DFT results

CsK3ZnBi2 [No. 194] was studied in r2SCAN+rVV10, where its number of electrons in occupied 5p states per Cs atom equals 6.0, its barycentre of the filled part of the Cs 5p band referenced to the valence band edge Ev equals -9.54 eV, its number of electrons in occupied 3p states per K atom equals 6.0, its barycentre of the filled part of the K 3p band referenced to the valence band edge Ev equals -14.76 eV, its number of electrons in occupied 3d states per Zn atom equals 10 and its barycentre of the filled part of the Zn 3d band referenced to the valence band edge Ev equals -6.92 eV.
Within r2SCAN meta-GGA, Sr2PtIn2 [C2/m] is found to have an average Bader volume of Sr of 21.6 Å³, an average Bader volume of Pt of 33.1 Å³ and an average Bader volume of In of 35.3 Å³.
Within r2SCAN+U shifted to the HSE06 gap, K2InUBr6 [C2/m] is found to have a threshold energy for direct absorption of 1 per micrometer of 2.91 eV, a calculated blueshift of the absorption onset from the bandgap of 0.10 eV, a threshold energy for direct absorption of 10 per micrometer of 3.49 eV, a direct contribution to the absorption coefficient at 589 nm of 0.00 per μm and a photovoltaic efficiency limit of a 0.5 μm film from direct optical transitions of 5.4 %.
Within r2SCAN meta-GGA, Nb3V4W2 [P-3m1] is found to have an average Bader volume of Nb of 16.2 Å³, an average Bader volume of V of 11.7 Å³ and an average Bader volume of W of 21.4 Å³.